{"compound": "In₂Ga₅Sb₇", "space_group": "I-4m2", "system": "Cd_Ga center (site 1 of 3), substituted fraction x = 1/10", "method": "r2SCAN", "substitutional energy [eV]": 0.61}
{"compound": "Zn₇S₄Se₃", "space_group": "R3", "system": "As_Se center, substituted fraction x = 1/6", "method": "N12", "substitutional energy [eV]": 2.35}
{"compound": "Mg2LaZn3", "space_group": "P6/mmm", "system": "Cd substituting for Mg, 1 in 12", "method": "vdW-DF-C09", "remark": "doubtful: it includes the strain energy of another functional's geometry", "substitutional energy [eV]": -0.20}
{"compound": "Li₅Tl₂", "space_group": "R-3m", "system": "In_Tl center, substituted fraction x = 1/8", "method": "LDA", "remark": "doubtful: it includes the strain energy of another functional's geometry", "substitutional energy [eV]": -0.05}
{"compound": "GaBiTe₂", "space_group": "R-3m", "system": "S_Te center, substituted fraction x = 1/14", "method": "PBEsol", "remark": "doubtful", "substitutional energy [eV]": -0.22}
{"compound": "AlB2-type YB₂", "space_group": "P6/mmm", "system": "Se_B center, substituted fraction x = 1/36", "method": "PBEsol", "substitutional energy [eV]": -0.27}
{"compound": "elpasolite Cs₂NaLaCl₆", "system": "K_Na center, substituted fraction x = 1/4", "method": "PBEsol", "substitutional energy [eV]": 0.13}
{"compound": "VH4O2Cl2", "space_group": "C2/m", "system": "Br substituting for Cl, 1 in 10", "method": "r2SCAN", "remark": "not the ground state", "substitutional energy [eV]": 0.49}
{"compound": "rhombohedral BiFeO₃", "system": "Au_Bi center, substituted fraction x = 1/8", "method": "HSE06", "remark": "doubtful: it includes the strain energy of another functional's geometry", "substitutional energy [eV]": 4.46}
{"compound": "W3MoS5Te3", "space_group": "P3m1", "system": "Bi substituting for Te (site 1 of 3), 1 in 9", "method": "vdW-DF3-opt2", "remark": "doubtful: it includes the strain energy of another functional's geometry", "substitutional energy [eV]": 0.86}
{"compound": "TaIrZn₂", "space_group": "F-43m", "system": "Cu_Zn center (next to 4 Ir and 4 Zn), substituted fraction x = 1/16", "method": "LDA", "remark": "doubtful: it includes the strain energy of another functional's geometry", "substitutional energy [eV]": 0.52}
{"compound": "InGa₃As₃Sb", "space_group": "P3m1", "system": "Si_Ga center (next to 1 As and 3 Sb), substituted fraction x = 1/12", "method": "r2SCAN+SOC", "remark": "doubtful: it includes the strain energy of another functional's geometry", "substitutional energy [eV]": 1.25}
{"compound": "WAs₂", "space_group": "C2/m", "system": "N_As center (6-fold site), substituted fraction x = 1/24", "method": "PET-MAD-S 1.6 (machine-learned potential)", "substitutional energy [eV]": 1.15}
{"compound": "Ge₂SbS₃", "space_group": "P-1", "system": "Te_Sb center, substituted fraction x = 1/6", "method": "r2SCAN+rVV10", "substitutional energy [eV]": 0.57}
{"compound": "HfNbTi₃C₅", "space_group": "R3m", "system": "W_Ti center (site 3 of 3), substituted fraction x = 1/12", "method": "MS1", "remark": "doubtful: it includes the strain energy of another functional's geometry", "substitutional energy [eV]": 1.97}
{"compound": "rutile VO2", "space_group": "P42/mnm", "system": "Ag substituting for V, 1 in 8", "method": "OFR2", "remark": "doubtful: it includes the strain energy of another functional's geometry", "substitutional energy [eV]": 6.08}